According to r²SCAN, rhombohedral Al$_2$O$_3$ [R-3c, No. 167] (corundum structure, uniaxial tension along [10-11], all other stress components relaxed) has a stored elastic energy at 13.9% elongation of 149.1 meV atom⁻¹, a stored elastic energy at 15% elongation of 166.3 meV atom⁻¹, a stored elastic energy at 16.2% elongation of 186.2 meV atom⁻¹ and a stored elastic energy at 17.5% elongation of 205.3 meV atom⁻¹.
At the r2SCAN+rVV10 level, Hf(NEtMe)4 adsorbed on fluorinated monoclinic ZrO2(-111), with 18.0 F per nm² (coverage 0.75 per nm², intact) (remark: partly dissociated, with a bond stretched by over 18%; the surface is metastable, as it has a lower form; a bond of the surface opens) shows a length of the shortest adsorbate-to-surface Hf-F bond of 2.30 Å, a length of the shortest adsorbate-to-surface N-Zr bond of 2.15 Å, a maximum adsorption-induced Hf–N bond length change of 0.401 Å, a maximum adsorption-induced C–N bond length change of 0.053 Å and a maximum adsorption-induced C–H bond length change of -0.012 Å.
At the rev-vdW-DF2 with HSE06 band edges level, a ruthenium-on-boron substitution in cubic BAs (Δμ$_i$ = 0 for all elements, relative to the elemental phases) (remark: not checked against measurements) shows a formation energy ΔE$_f$ with the Fermi level at the center of the bandgap of 3.01 eV and a defect charge state q (E$_F$ at midgap) of 1 e.
According to transition-state theory on rev-vdW-DF2//r2SCAN+rVV10, the reaction [C4H9O3P]H* + MoCl5 → [C4H9O3P]MoCl4* + HCl at a full inhibitor layer of butylphosphonic acid (bound by BuPO3H2 → PC4H10O3* + ½ H2; 5.6 per nm²) on bare TiN(100) (1.78 nm² cell, gas at 10 Pa) (remark: not checked against measurements; from a constrained structure, not a true saddle; the adsorbed precursor is ionized, so this holds only at about one per cell; with estimated vibrations) has a log10 of the surface reaction rate constant relative to the adsorbed state, k in s⁻¹, T = 400 °C of -36.6.
At the r²SCAN level, an ordered alloy with Al on 1 of 4 Ga sites in GaAs [F-43m, No. 216] (P-43m Ga$_3$AlAs$_4$ cell, zero net charge, (111)[11-2] shear deformation with all other strains free to relax) shows a strain normal to the shear plane at 42% shear strain of -1.9 %, a strain normal to the shear plane at 45.5% shear strain of -2.3 % and a strain normal to the shear plane at 49% shear strain of -2.7 %.
At the HSE06 on r2SCAN geometries level, an extra Cu atom in amorphous Si4O5N2 (charge 0, mean over cells) (remark: not checked against measurements; a learned potential made the glass; charge or spin leaves the guest in some cells; a lower path may be missing) shows a ΔE‡ for 10 Å migration from the lowest-energy site of 2.42 eV.
According to r2SCAN+rVV10, an F atom (bonded to 3 Mo of the surface; one of 2 alike) of reacted XeF2 (split into Xe (with no bond to the surface) and 2 × F (on Mo)) on Mo(110), with half a layer of O in threefold hollows (2×1) (coverage 0.89 per nm²) (remark: other products may be lower) has a minimum F–Mo bond distance to the substrate of 2.10 Å, a maximum bond length r$_{max}$(F–Mo_surf) of 2.36 Å and a height relative to the topmost heavy atom of the surface before adsorption of 0.3 Å.
At the r²SCAN level, orthorhombic Ni$_3$B [Pnma, No. 62] (crystal structure from r2SCAN, cell edges c, a, b in order of increasing length) shows a ballistic-limit conductance per cross-sectional area, current crossing the (001) plane of 0.732 ×10¹⁵ S/m², a ballistic-limit conductance per cross-sectional area, current crossing the (100) plane of 0.545 ×10¹⁵ S/m², a ballistic-limit conductance per cross-sectional area, current crossing the (010) plane of 0.813 ×10¹⁵ S/m², a ballistic-limit conductance per cross-sectional area, current crossing the (110) plane of 0.668 ×10¹⁵ S/m², a ballistic-limit conductance per cross-sectional area, current crossing the (101) plane of 0.683 ×10¹⁵ S/m² and a ballistic-limit conductance per cross-sectional area, current crossing the (011) plane of 0.778 ×10¹⁵ S/m².